Compound & Space group & Method & Drude plasma energy ħΩ_p [eV] & rms band velocity at the Fermi level [×10⁵ m/s] & Resistivity–mean free path product (ρλ) [×10⁻¹⁶ Ω m²] & Minimum plasma frequency [eV] & Maximum plasma energy ħω_p [eV] & ρ × λ (best axis) [×10⁻¹⁶ Ω m²] \\
\hline
Sc3I7Cl & Cm & r2SCAN+rVV10 & 1.19 & 2.26 & 81.0 & 0.10 & 1.48 & 53.5 \\
SnSc$_7$S$_5$ & No. 63 & DFT-r2SCAN & 2.58 & 2.52 & 20.3 & 2.06 & 3.04 & 15.0 \\
Ga$_{11}$In$_{17}$Ag & No. 8 & DFT-r2SCAN & 3.74 & 5.80 & 22.2 & 3.49 & 3.94 & 20.0 \\
ZnSc$_4$ & No. 139 & DFT-r2SCAN & 3.05 & 3.17 & 17.4 & 2.55 & 3.28 & 15.5 \\